the reaction RhH(PF3)4* → RhH(PF3)3* + PF3* on Rh(111)
functional: harmonic transition-state theory on RPBE//rev-vdW-DF2
remark: an adsorbed state has a lower form, perhaps behind a barrier; no saddle was found on the path; the reactant is unbound in this method, so this means little
log10 of the forward rate constant in s⁻¹ (200 °C): 13.0
log10 of the forward rate constant in s⁻¹ (300 °C): 13.1
log10 of the forward rate constant in s⁻¹ (400 °C): 13.1